DFT results

Crystal	Symmetry	Method	Result
strontium yttrium scandium telluride SrYScTe4	Pnma	HSE06	magnetic moment per atom 0.00 Bohr magnetons per atom
copper gallium oxide CuGa5O8	F-43m	r²SCANh	ΔH_f -1.87 eV atom⁻¹